hexagonal Na3AgC2O6 (P-6m2) by r2SCAN meta-GGA (remark: doubtful: the cell and its end members may not have kept one structure) => mixing energy relative to Na2CO3 and Ag2CO3 in the P63/mmc structure -13.57 meV per atom
rhombohedral Li3AgH4F8 (R-3m) by SevenNet-l3i5 (machine-learned potential) => E_form -2.06 eV/atom
InN, (110)-oriented slab, ≈8-Å-thick layer by HSE06 hybrid DFT => calculated Eg 0.00 eV
Cd2SSe (P3m1) by DFT (PBEsol) => a-axis length 4.215 angstrom, c 6.883 angstrom, crystallographic density Dx 5.265 g/cc, average nearest-neighbor distance ⟨dNN⟩ 2.554 angstrom, closest atom–atom distance 2.527 angstrom
cubic Ge3N4 (I-43d), O_N, 1 out of 16 by r2SCAN meta-GGA => a-axis length 6.847 angstrom, average nearest-neighbor distance at the 3-coordinate dopant site 1.928 angstrom, ΔV/V (per-atom volumes) 1.857 %
tetragonal Hf2PtCu (P4/mmm) by DFT (PBE) => mean density of states in a window of roughly ±0.2 eV centred on EF 0.769 states/eV per atom
monoclinic WAs2(1 0 0) slab (C2/m), 7.9 Å thick by DFT (PBEsol) => work function Φ 4.67 eV
ScHO2 (Cmc21), sheet, 3 layers by HSE06 hybrid DFT => ionization energy 6.35 eV